DD-r2SCAN run on B4 zinc(II) oxide, Sn(Zn) center, ground-state configuration in each charge state (remark: not checked against measurements) finished: charge-state +2 relaxation volume, Fermi level pinned to the valence band edge = 11.6 Å³, relaxation volume (charge state +2, electron reservoir at the CBM) = 16.6 Å³, dE_f/dε_∥ ((001) biaxial strain, tension positive, charge state +2, EF = E_VBM) = -169 meV/%, strain sensitivity of the charged-state formation energy at the VBM, q = +2, uniaxial tensile stress along [100], signed per unit tensile strain = -46 meV/%
r2SCAN+rVV10 run on bare TiN(100), benzotriazole adsorbed, 1.16 nm² cell (remark: not checked against measurements) finished: molecular adsorption energy, E(surface + molecule) − E(surface) − E(molecule) = -1.65 eV
RPBE run on W on the Ti site at the (131) twin boundary in C54 TiSi2, area per solute 0.73 nm², axis convention a < b < c (remark: not checked against measurements) finished: Rice-Wang change in work of separation per solute atom, solute left in its as-cleaved position (negative if embrittling) = 0.54 eV
PBE0-D3(BJ) run on gaseous Ni(thd)2, thd: 2,2,6,6-tetramethyl-3,5-heptanedionato (remark: a ground state's spin is unsure) finished: μ = 0.00 D, E(HOMO) = -6.17 eV, computed HOMO–LUMO gap = 5.12 eV, zero-point vibrational correction = 1488.5 kJ mol⁻¹, S°_298 = 798 J/(mol K), harmonic wavenumber of the strongest infrared band = 1626 1/cm
r2SCAN+rVV10 run on Zn-Nb co-doped wurtzite GaN with 8.33% Zn and 4.17% Nb on the cation sites, zero pressure, one Ga42Zn4Nb2N48 SQS, single-domain state (remark: this method missed its lab check) finished: piezoelectric coefficient d33 = 3.3 pm/V, piezoelectric coefficient d31 = -1.6 pm/V, piezoelectric coefficient d15 = -3.2 pm/V, effective d33,f of a film clamped by its substrate, along c = 2.36 pm/V
r2SCAN+rVV10//rev-vdW-DF2 run on CH3CH2CHC* → CH2CH2CHC* + H* on Rh(211) (remark: the same calculation in rev-vdW-DF2 missed its lab check; the slab's lower magnetic state isn't used) finished: activation energy from the adsorbed reactant = 0.55 eV
RPBE//rev-vdW-DF2 run on an adlayer of WCp on W(110), 1.78 nm² cell (remark: not checked against measurements) finished: average formation energy per adsorbate at a coverage of 0.6 nm⁻², relative to bulk W and gas-phase CH4 and H2 = 5.93 eV, average formation energy per adsorbate at a coverage of 1.7 nm⁻², relative to bulk W and gas-phase CH4 and H2 = 5.87 eV, average formation energy per adsorbate at a coverage of 2.2 nm⁻², relative to bulk W and gas-phase CH4 and H2 = 6.04 eV, average formation energy per adsorbate at a coverage of 2.8 nm⁻², relative to bulk W and gas-phase CH4 and H2 = 5.97 eV, average formation energy per adsorbate at a coverage of 3.4 nm⁻², relative to bulk W and gas-phase CH4 and H2 = 6.14 eV, average formation energy per adsorbate at a coverage of 3.9 nm⁻², relative to bulk W and gas-phase CH4 and H2 = 6.47 eV
r2SCAN+rVV10 run on wurtzite GaN doped with 25% Sb on the cation sites, zero pressure, single Ga36Sb12N48 SQS realization, lowest switching path found with all atoms free to move independently, 48 f.u. (remark: the saddle is unconfirmed) finished: volume per cation site (TS) = 25.52 Å³, c/a ratio at the saddle point = 1.629, computed energy band gap (at the transition state) = 0.66 eV
PBE0-D3(BJ) run on gas-phase reaction Bi(NiPr2)3 → BiH(NiPr2)2 + iPrN=CMe2 finished: imaginary frequency of the transition state (absolute value) = 563 1/cm, C-H distance of the breaking bond at the TS = 1.322 Å, Bi-N distance of the breaking bond at the TS = 2.597 Å, length of the incipient Bi-H bond at the first-order saddle point = 2.030 Å
ωB97M-V/SMD//B3LYP-D4 with 12 explicit outer waters and a learned potential's vibrations run on aqueous conversion of [Mn(C4H4O6)(H2O)3] (octahedral, sextet, ligand bound by 1 alcohol OH and 2 carboxyl O, protonated at alcohol O and coordinated alcohol O) to [Mn(C4H4O6)(H2O)4] (octahedral, sextet, ligand bound by 2 carboxyl O, protonated at alcohol O ×2), balanced by liquid water; ligand, in any protonation state: L-tartrate (remark: not checked against measurements; unsure by about 10 kJ/mol) finished: standard Gibbs free energy change at 25 °C = 2.0 kJ mol⁻¹
rev-vdW-DF2 run on Ta in place of one Al atom 2.2 Å below the Al/Ir-terminated IrAl(110) surface (remark: this method missed its lab check on pure metals) finished: formation energy of substitutional Ta on the Al site (referenced to the elemental solids) = 0.66 eV, energy of the impurity at this site relative to the same kind of site 4.4 Å deep (negative means more stable here) = -0.64 eV
r2SCAN+rVV10 run on polar orthorhombic (Pca21) Hf0.5Zr0.5O2, (111) film at 0% biaxial strain, one quasi-random Hf16Zr16O64 cell, uniform polarization reversal with the polar and spacer layers swapping roles (remark: this method missed its lab check; another path to the same state is lower; real films switch at far lower fields) finished: theoretical intrinsic coercivity from the steepest slope of the polarization-reversal path, forward = 15.2 MV/cm, theoretical intrinsic coercivity from the steepest slope of the polarization-reversal path, backward = 14.7 MV/cm
r2SCAN+rVV10//rev-vdW-DF2 run on surface reaction CCHCH2O(ads) + O(ads) → CCHCHO(ads) + OH(ads) on Co(0001) (remark: the same calculation in rev-vdW-DF2 missed its lab check) finished: Ea relative to separately adsorbed reactants = 1.11 eV
LAK on r2SCAN geometries run on amorphous Ga-Zn-O with Ga:Zn = 5:1, Ga atom (neighbours O at 1.87 and 1.87 Å; H at 1.68 Å; nearest metal Ga at 2.93 Å; 1.6 Å from the defect) with the most spin in its sphere at an O vacancy holding one H (charge 0; as H on metal; the missing O was bonded to 3 Ga; nearest metals Ga at 1.6 Å, Ga at 1.8 Å, Ga at 2.3 Å, Ga at 3.4 Å and Ga at 3.5 Å) (remark: a learned potential made the glass; this form is never the stable one in HSE06) finished: s-projected atomic spin population (PAW sphere) = 0.205 electrons, p-electron spin moment of the atom within its PAW sphere = 0.134 electrons, d-orbital spin population in the atom's PAW sphere = -0.002 electrons
r2SCAN on HSE06 geometries run on wurtzite GaN [P63mc], Li on Ga's site, charge -1, spin 1/2, about C3v symmetry, nucleus: N with 3 Ga at 1.88 to 1.90 Å and 1 Li at 1.96 Å, 3.44 Å from the atom with the most spin, mean of 3 alike finished: CQ(¹⁴N) = -1.98 MHz, net unpaired spin inside the atomic Voronoi polyhedron = 0.034 electrons
rev-vdW-DF2//PBE0-D3(BJ) run on gas-phase reaction N(CH3)3 → CH3N(CH2)CH3 + H (remark: not checked against measurements) finished: 298 K enthalpy of reaction = 374.8 kJ mol⁻¹
ωB97X-D3(BJ) run on activated complex through which H2 oxidatively adds to Pt(PF3)3 in the gas phase to yield PtH2(PF3)3, spin multiplicity 1, reaction step 2/2 finished: imaginary-mode wavenumber (magnitude) = 719 1/cm, q_Hirshfeld (first reactant fragment) = 0.06 e
a mean-field microkinetic model on r2SCAN+rVV10//rev-vdW-DF2 (worse than guessing on published processes) run on thermal ALD of Ru on Ru(0001) from alternating pulses of ruthenocene (RuCp2) and H2, doses: 10 Pa for 2 s then 100 Pa for 10 s, with 5 s purges (remark: this model missed its lab check; the model has no sink for the precursor's carbon, so any that stays limits growth; self-limited growth, with solid C favoured) finished: net growth per cycle (GPC) of Ru at 400 °C = 0.77 atoms/nm²
HSE06 on r2SCAN geometries run on amorphous Ga-Zn-O with Ga:Zn = 2:1, Ga atom (bonded to 4 O; 2.01 Å from the defect) at an O vacancy (charge +2; the missing O was bonded to 3 Ga; nearest metals Ga at 2.0 Å, Ga at 2.2 Å, Ga at 2.4 Å, Zn at 3.1 Å and Ga at 3.1 Å) (remark: such values missed their lab check; a learned potential made the glass; the sign means little, as η is near 1) finished: C_Q (e²qQ/h) of ⁷¹Ga = -13.4 MHz
PBEsol ΔSCF on HSE06 geometries run on SiO2 on 4H-SiC(0001) and (000-1), Si atom (bonded to 1 O at 1.61 Å, 2 C at 1.86 to 1.88 Å and 1 Si at 2.17 Å; bonded to the added Si; 0.6 Å into the 4H-SiC from the interface at the Si face (0001) of 4H-SiC) at Si on C's site (charge 0; 1.1 Å into the 4H-SiC from the interface at the Si face (0001) of 4H-SiC) in a stack (remark: atoms' shifts narrowly missed their lab check; one small model of the interface; the frozen core made Si's shifts 12% too large in test molecules) finished: Si 2p BE shift (reference: mean peak position inside defect-free 4H-SiC) = -0.10 eV, Si 2p core-level shift in the initial-state approximation, relative to the average for atoms inside the 4H-SiC in the absence of the defect = -0.28 eV, core-hole screening component of the silicon 2p XPS shift from the mean peak position inside the 4H-SiC without the defect = 0.18 eV
HISS run on vacant O site near the boundary between non-crystalline Al2O3 and non-crystalline In3GaZn2O8, 0.6 Å into the amorphous In3GaZn2O8 from interface 2, total charge +2, reaction: H in the O vacancy + H on a nearby anion → the vacancy + H2 (remark: one path at one site in one model; the end is hardly a minimum; not checked against measurements) finished: activation energy for the reverse reaction, Ea,r = 0.02 eV
PBE0-D4//rev-vdW-DF2 run on solid Sn(C12H26N2) (C12H26N2 has SMILES CC([N-]C(C)(C)C)C(C)[N-]C(C)(C)C), molecular solid crystallizing in P21/c, primitive cell containing 8 formula units (remark: the same calculation in rev-vdW-DF2 missed its lab check on differences between like compounds) finished: E_sub (no ZPE or thermal corrections) = 94.1 kJ mol⁻¹, ΔH_sub(298 K) estimated as ΔE_static − 2RT = 89.1 kJ mol⁻¹, D4 vdW part of the vibrationless sublimation energy = 104.9 kJ mol⁻¹
DFT (r2SCAN) run on InGaZnO4 (amorphous, low density, 5.53 g/cm³), Ga atom (bonded to 4 O; 3.94 Å from the defect) at interstitial H (charge -1; as H on metal; nearest metals In at 1.9 Å, In at 2.0 Å, In at 3.6 Å, In at 3.7 Å and In at 3.7 Å) (remark: such values missed their lab check; a learned potential made the glass; usually not the lowest form at this charge) finished: C_Q (e²qQ/h) of ⁷¹Ga = 14.0 MHz, EFG asymmetry parameter η = 0.89
r2SCAN+rVV10 run on H-terminated Ge(110) except at the reaction site, reaction PH2C(CH3)3(g) → PHC(CH3)3* + H* (dissociative adsorption) at two bonded surface atoms (bare Ge and bare Ge), 1.36 nm² supercell (remark: not checked against measurements) finished: pre-reaction adsorption energy, negative when bound = -1.37 eV, reaction energy with the separated reactants as the zero of energy, to the product = -1.44 eV
PBEsol ΔSCF on r2SCAN+rVV10 geometries run on gaseous tert-butylamine (tBuNH2), N atom (bonded to 2 H and C), free gas-phase molecule finished: N 1s core-electron binding energy (CEBE) relative to vacuum after calibration to a single measured line = 404.58 eV, XPS chemical shift of N 1s vs. N bonded to 3 H in NH3(g) = -0.94 eV
r2SCAN+rVV10 run on Si(100)-(2×1), with one H on each dimer atom, after adsorbing 1.7 HCl per nm², 1.18 nm² cell (remark: a rebuilt layer, which a real surface needn't reach; from a provisional projection) finished: baseline mean ICOHP per surviving Si–Si back bond, prior to modification, surface Si that goes on to bond 1 added Cl = -5.35 eV, final-state average ICOHP of the unbroken back bonds to Si of surface Si atoms having 1 added Cl neighbours = -5.32 eV
r2SCAN+rVV10 run on hydrogen-passivated Si0.5Ge0.5(100)-2×1 surface with a single H bonded to every dimer atom, etch step (*Ge)(*GeH)(*Si)Si(OH) + H2O(g) → (*Ge)(*Si)Si(OH)2 + *GeH2 (H2O breaking the Si-Ge dimer bond), reacting Si initially bonded to O (1.66 Å), Si (2.36 Å), Ge (2.40 Å) and Ge (2.46 Å), breaking the 2.46 Å bond, cell area 1.22 nm² (remark: this method missed its lab check on barriers; one random arrangement of the alloy) finished: activation barrier relative to the adsorbed reactants = 1.18 eV, transition-state energy relative to the separated reactants = 0.70 eV, ΔE‡_rev = 1.77 eV
r2SCAN+rVV10 run on Ti(OiPr)4 adsorbed on β-Si3N4(0001) with 6.0 F and 6.0 NH per nm², 0.67 intact molecules per nm² finished: shortest N-H···O hydrogen bond length, from surface H to acceptor O = 2.18 Å, largest change in Ti–O bond distance upon adsorption = 0.019 Å, largest change in C–O bond distance upon adsorption = 0.013 Å
DFT (r2SCAN) run on a-In–Ga–Zn–O with cation ratio In:Ga:Zn = 3:2:1, O atom (bonded to 1 In, 2 Ga and 1 Zn; 2.82 Å from the defect) at an O vacancy (charge 0; the missing O was bonded to 2 In, 1 Ga and 1 Zn; nearest metals Zn at 1.7 Å, Ga at 1.7 Å, In at 2.6 Å, In at 3.0 Å and In at 3.7 Å) (remark: not checked against measurements; a learned potential made the glass; with the core hole its sign may differ) finished: initial-state O 1s core-level binding energy shift relative to the O average in the defect-free film = 1.15 eV, initial-state chemical shift of the O 1s XPS binding energy from the same atom's defect-free value = 0.03 eV
a collision-limit estimate on r2SCAN-D4//PBE0-D3(BJ) run on gas-phase reaction CoCl2(NH2Me) → CoCl2 + MeNH2 (remark: not checked against measurements) finished: maximum possible log10 k∞ at 200 °C, k∞ in s⁻¹ = 3.6, maximum possible log10 k∞ at 300 °C, k∞ in s⁻¹ = 5.9, maximum possible log10 k∞ at 400 °C, k∞ in s⁻¹ = 7.5
r2SCAN+rVV10//rev-vdW-DF2 run on CH3OH* dissociation to CH2OH* + H* on the NiSi(111) surface exposing both Ni and Si (remark: the same calculation in rev-vdW-DF2 missed its lab check) finished: activation energy from the adsorbed reactant = 1.66 eV, transition-state level on the energy profile, with the gas-phase reactant as zero = 0.63 eV
DFT (r2SCAN) run on copper (Cu) [No. 225], unsupported (111) film with a thickness of 0.62 nm, made, 3 atomic layers thick, top surface covered by an ordered nitrogen overlayer at 9 atoms nm⁻², T = 300 K, current ∥ [10-1] (remark: not checked against measurements; the adsorbed layer is unstable against desorbing as molecules) finished: ballistic-limit G/W = 5.49 G₀/nm, specific ballistic conductance Gb/A = 0.687 ×10¹⁵ S/m², specific ballistic conductance (G/A) divided by its bulk value = 0.585, ratio of electrical conductivity to that of the bulk for a common constant relaxation time = 0.318, ballistic conductance normalized to the clean-film value in the same crystallographic direction = 0.528